{"formula": "vacant O site near the boundary between non-crystalline Al2O3 and non-crystalline InGa3Zn2O8", "case": "1.1 Å from interface 1 on the amorphous InGa3Zn2O8 side", "xc": "TASK", "remark": "one site in one model; one charge is only metastable; the glass itself may hold the carrier; a lower structure may be missing; the same calculation in HSE06 missed its lab check", "(+2/0) charge transition level above the VBM of amorphous InGa3Zn2O8 [eV]": 2.79}
{"formula": "reaction NiCp(NO)(g) + 3 SiH2I2(g) → NiSi2(s) + SiI2(g) + 2 C2H2(g) + CO(g) + NH3(g) + 4 HI(g)", "xc": "RPBE//rev-vdW-DF2", "remark": "this method missed its lab check, putting depositions too far uphill", "reaction energy from total electronic energies [eV]": 4.89, "Gibbs free energy of reaction at 200 °C and 1 bar partial pressure of each gas [eV]": 1.17, "Gibbs free energy of reaction at 300 °C and 1 bar partial pressure of each gas [eV]": 0.45, "Gibbs free energy of reaction at 400 °C and 1 bar partial pressure of each gas [eV]": -0.27}
{"formula": "an isolated pair of neutral H and Y atoms", "case": "lowest electronic state found, head-on collision, by centre-of-mass energy", "xc": "scalar-relativistic ωB97M-V", "remark": "not checked against measurements", "r_min at 1000 eV [angstrom]": 0.1792, "r_min at 3000 eV [angstrom]": 0.0947}
{"formula": "EtCp adsorbed on Ir(111)", "xc": "rev-vdW-DF2", "shortest C-Ir distance (adsorbate C, surface Ir) [angstrom]": 2.13, "maximum C–C bond distance in the adsorbate [angstrom]": 1.52}
{"formula": "vacant O site near the boundary between non-crystalline Al2O3 and non-crystalline InGaZn4O7", "case": "d = 3.7 Å from interface 1 into a-InGaZn4O7, first shell 1 In / 3 Zn", "xc": "HSE06", "remark": "one site in one model", "total spin moment in charge state +2 [μ_B]": 0.00, "minimum zinc–zinc separation across the vacancy in the +2 charge state [angstrom]": 3.40}
{"formula": "substitutional tungsten (W_In) with additional hydrogen near the a-HfO2/a-In3GaZn2O8 heterointerface", "case": "3.0 Å from interface 1 on the amorphous In3GaZn2O8 side", "xc": "r2SCAN", "remark": "one site in one model; the passivant doesn't stay bonded at the defect; not checked against measurements", "passivation reaction energy referenced to H2 molecules, with the Fermi level at mid-gap of amorphous In3GaZn2O8 (negative = exothermic) [eV]": -1.02}
{"formula": "Al", "sg": "Fm-3m", "case": "substitutional Ta (Al site) at the 1/2⟨110⟩ dislocation of 60° character, dislocation with b = 1/2⟨110⟩ lying along ⟨110⟩ in the (111) slip plane, defect–image distance 8.5 Å along the line", "xc": "PBEsol", "nearest-neighbor distance of Ta in the bulk [angstrom]": 2.8, "Lowdin charge of Ta, bulk [e]": 0.02}
{"formula": "a free-standing (100) film of 6 cation layers cut from monoclinic (P21/c) HfO2", "case": "at -1.5% biaxial strain, bare", "xc": "LDA on r²SCAN+rVV10 geometries", "remark": "not checked against measurements", "E_surf (mean of both faces, relative to the equally strained crystal) [J/m2]": 2.09, "energy above the unstrained bulk P21/c phase [meV per cation]": 576.5, "ΔE_bulk of the parent crystal at the same strain vs. the strain-free m-phase (P21/c) [meV per cation]": 2.6, "magnitude of the vacuum-level step across the film [eV]": 0.00}
{"formula": "LuAl", "sg": "Pbcm", "case": "r2SCAN-relaxed structure, c < a < b", "xc": "r²SCAN + Boltzmann transport with a constant mean free path", "remark": "not checked against measurements", "orbital contribution to the transverse MR ratio (3-axis avg., B·λ = 100 T·nm) [%]": 4.5, "orbital contribution to the transverse MR ratio (3-axis avg., B·λ = 1000 T·nm) [%]": 97, "longitudinal orbital MR (three-axis average, field × mean free path = 100 T nm) [%]": 1.8, "longitudinal orbital MR (three-axis average, field × mean free path = 1000 T nm) [%]": 20}
{"formula": "dissociative ionization of gaseous ReOF into ReF + O⁺ + 2 e⁻ by electron impact", "xc": "B2GP-PLYP-D3(BJ)//ωB97X-D3(BJ)", "remark": "not checked against measurements; a ground state's spin is unsure", "thermodynamic threshold energy at 0 K [eV]": 20.47}
{"formula": "cubic Y2O3", "sg": "Ia-3", "case": "Bi on Y's site, on the 8a site with 6 O neighbours at a mean 2.28 Å, with the pure elements as reservoirs", "xc": "HSE06", "remark": "a hybrid suits this metal reservoir poorly; not checked against measurements", "formation energy for E_F in the middle of the band gap [eV]": 6.86, "most stable charge state with the Fermi level at midgap [e]": 0.00, "charge-state +2 formation energy (E_F at the VB maximum) [eV]": 3.26, "charge-state 0 formation energy (E_F at the VB maximum) [eV]": 6.86, "charge-state -2 formation energy (E_F at the VB maximum) [eV]": 16.24}
{"formula": "elementary step Ti(CH3)Cl* + * → Ti(CH3)* + Cl* on Al3Ti(110) with Al termination", "xc": "RPBE//rev-vdW-DF2", "remark": "this method puts whole depositions too far uphill", "reaction energy E_rxn, non-interacting separate adsorbates [eV]": 0.80}
{"formula": "free-standing monolayer MoS2 (2H) under 2% biaxial tension", "xc": "HSE06", "calculated E_gap [eV]": 1.75}
{"formula": "w-GaN:Er with Er at 50% of cation sites", "case": "zero stress, one Ga24Er24N48 special quasirandom structure (SQS)", "xc": "LDA", "remark": "not checked against measurements", "open-circuit LA velocity along c, v_L^D [km/s]": 5.11}
{"formula": "ZnCl2 adsorbed on the bare a-InGaZnO4 surface (a = amorphous)", "case": "adsorbed without dissociation, 0.86/nm²", "xc": "r²SCAN+rVV10", "remark": "not checked against measurements; one small patch, and a learned potential made the glass", "ΔE_ads (negative means binding) [eV]": -2.99}
{"formula": "Rh2Si-terminated MnP-type RhSi(101) / 7.7 Cl atoms per nm² / Rh2Si-terminated MnP-type RhSi(101) junction", "case": "stack order from bottom to top, close-packed directions parallel, twin-related electrodes", "xc": "r²SCAN + Landauer transport", "remark": "this method missed its lab check on sharp joins of pure metals; an idealized interface; sensitive to the cell, as the crystal has few channels", "AR [fΩ m²]": 13.5, "mean reflection coefficient for electrons [%]": 71.0, "ballistic Landauer conductance per unit area [×10¹⁵ S/m²]": 0.05276}
{"formula": "Al grown pseudomorphically on Pd(111)", "case": "1 ML thick", "xc": "r²SCAN+rVV10", "remark": "the program warned about an electronic state; the slab's magnetism may be an artefact", "E_vac − E_F [eV]": 4.57, "nearest-neighbour distance between first-layer atoms and substrate Pd atoms [angstrom]": 2.56, "Bader charge per atom in the first layer [e]": 0.88, "absolute Hirshfeld spin moment per atom of the top layer [μ_B]": 0.01}
{"formula": "bare C54-TiSi2(001)", "case": "C atom (in C3H9Si; bonded to 3 H and Si, and to Ti of the surface) of reacted SiHMe3 (split into C3H9Si (on Si and Ti) and H (on Si and Ti)), coverage 0.64 per nm²", "xc": "PBEsol ΔSCF on r²SCAN+rVV10 geometries", "remark": "its lab check passed, but had no case like this; the thin slab distorts; the surface is metastable, as it has a lower form; other products may be lower", "C 1s BE (vs. E_F, one-point calibration to experiment) [eV]": 284.59}
{"formula": "lone Mo adatom on an In-doped Mo(110) surface (1/4 of top-layer sites substituted)", "xc": "r²SCAN+rVV10", "remark": "this method missed its lab check on metal adatoms; the added element's arrangement is assumed", "adsorption energy relative to the free atom (negative = bound) [eV]": -4.554}
{"formula": "gas-phase reaction SnCp2 → SnCp + Cp", "xc": "a collision-limit estimate on CCSD(T)//PBE0-D3(BJ)", "remark": "not checked against measurements", "log10 k_∞ (s⁻¹), upper bound, 200 °C": -10.1, "log10 k_∞ (s⁻¹), upper bound, 300 °C": -4.8, "log10 k_∞ (s⁻¹), upper bound, 400 °C": -1.0}
{"formula": "pre-reaction complex of the gas-phase ligand exchange MoO2I2 + Al(CH3)2Cl → MoO2ClI + Al(CH3)2I", "case": "in the singlet electronic state", "xc": "PW6B95-D3(BJ)//ωB97X-D3(BJ)", "remark": "not checked against measurements", "H − H(separated reactants) at 298 K [kJ/mol]": -85.7}
{"formula": "(001) surface of non-polar orthorhombic (Pbcn) ZrO2", "case": "with water at a chemical potential of -1.0 eV from a free molecule's energy at 0 K, lowest termination found", "xc": "r²SCAN+rVV10", "remark": "this method missed its lab check; the Pbcn crystal isn't quite a minimum", "surface energy [J/m²]": 0.92}
{"formula": "the reaction chain-C6* → CCCCC* + C* on Si-terminated IrSi(011) (axes b < a < c)", "case": "chain-C6: a chain of bare carbon atoms", "xc": "harmonic transition-state theory on r²SCAN+rVV10//rev-vdW-DF2", "remark": "the same calculation in rev-vdW-DF2 missed its lab check on barriers", "log10(k_1/s⁻¹), forward step, T = 200 °C": -7.8, "log10(k_1/s⁻¹), forward step, T = 300 °C": -4.2, "log10(k_1/s⁻¹), forward step, T = 400 °C": -1.7, "log10 of the reverse rate constant in s⁻¹ at 300 °C, per site at unit coverages": 2.3}
{"formula": "CuAu-I Ga0.5Al0.5As", "case": "Zn_Ga defect, ordered alloy, chemical potentials referenced to the elemental phases", "xc": "r²SCAN with HSE06 band edges", "remark": "not checked against measurements", "formation energy for E_F in the middle of the band gap [eV]": 0.34, "most stable charge state with the Fermi level at midgap [e]": -1}
{"formula": "removal of one neutral fluorine atom from TiHF2⁺ in vacuum to leave TiHF⁺", "xc": "ωB97M-V//ωB97X-D3(BJ)", "remark": "not checked against measurements", "dissociation energy D_0 [eV]": 4.89}
{"formula": "HfAuGa", "sg": "P-6m2", "case": "structure optimized with r2SCAN", "xc": "r²SCAN + SOC", "average Fermi velocity [×10⁵ m/s]": 4.38}
{"formula": "amorphous Al2O3 with an amorphous HfO2 overlayer", "case": "Hf atom (bonded to 6 O at 2.08 to 2.76 Å and 1 Al at 3.09 Å; 2.1 Å from the defect's centre; 0.4 Å into the amorphous HfO2 from the interface) at an O vacancy (charge -2; 0.5 Å into the amorphous Al2O3 from the interface) in a stack", "xc": "HSE06 ΔSCF", "remark": "atoms' shifts narrowly missed their lab check; one small model of the interface; the frozen core made Hf's shifts 21% too large in test molecules", "core-level shift (CLS) of Hf 4f from its mean binding energy inside the pristine (defect-free) amorphous HfO2 [eV]": -1.48}
{"formula": "the gas-phase dissociation ZnEt(NEt2)⁻ → Zn(NEt2) + C2H5⁻", "xc": "ωB97M-V//ωB97X-D3(BJ)", "remark": "not checked against measurements; the ion is at best metastable", "dissociation energy D_0 [eV]": 2.87}
{"formula": "O vacancy near the SiO2/4H-SiC interface on the polar basal-plane faces", "case": "0.4 Å into the amorphous SiO2 from interface 2, the C face, (000-1), of 4H-SiC against SiO2, total charge 0, reaction: Si-C + H2 → Si-H + H-C", "xc": "r2SCAN", "remark": "one path at one site in one model; only H's modes are counted; not checked against measurements", "change in forward barrier height due to zero-point energy, for hydrogen [eV]": -0.010, "forward-barrier shift from zero-point motion with deuterium [eV]": -0.007, "change in reverse barrier height due to zero-point energy, H case [eV]": -0.127, "change in reverse barrier height due to zero-point energy, D case [eV]": -0.090, "zero-point vibrational energy (ZPVE) correction to the energy of reaction, with H [eV]": 0.117, "ΔE_ZPE (reaction, D) [eV]": 0.083}
{"formula": "wurtzite ZnO", "case": "Cu_i defect, 1×10²⁰ cm⁻³ of defects in the +1 charge state, neglecting phonon-carrier scattering", "xc": "r²SCAN + T-matrix and Boltzmann transport", "remark": "this method missed its lab check on dopants that give free carriers; the defect's scattering is probably a little low", "mode-averaged phonon-defect scattering rate at 1.5 THz with only the interatomic force constants (IFCs) perturbed [ns⁻¹]": 32, "mode-averaged phonon-defect scattering rate at 2 THz with only the interatomic force constants (IFCs) perturbed [ns⁻¹]": 32, "mode-averaged phonon-defect scattering rate at 3 THz with only the interatomic force constants (IFCs) perturbed [ns⁻¹]": 75, "mode-averaged phonon-defect scattering rate at 4 THz with only the interatomic force constants (IFCs) perturbed [ns⁻¹]": 76}
{"formula": "β-Si3N4", "case": "Sb_Si defect, charge-state-specific ground-state geometry", "xc": "DD-r²SCAN", "remark": "not checked against measurements", "lowest diagonal component of the elastic dipole tensor in its principal axes, for charge state -1 and a Fermi level at the valence band edge (positive if it swells the crystal) [eV]": 6.1, "median eigenvalue of P_ij for q = -1 and E_F = E_v (positive = lattice expansion) [eV]": 7.2, "largest elastic dipole eigenvalue at charge -1, Fermi energy at the valence-band maximum (positive if the lattice expands) [eV]": 30.0}
{"formula": "L10 NbIr", "case": "structure optimized with r2SCAN", "xc": "HSE06", "remark": "the lattice has imaginary phonons at 295 K in one or more functionals", "ballistic conductance per unit area across the (001) plane [×10¹⁵ S/m²]": 1.09, "ballistic conductance per unit area across the (100) plane [×10¹⁵ S/m²]": 1.16, "ballistic conductance per unit area across the (110) plane [×10¹⁵ S/m²]": 1.29, "ballistic conductance per unit area across the (101) plane [×10¹⁵ S/m²]": 1.25, "ballistic conductance per unit area across the (111) plane [×10¹⁵ S/m²]": 1.30}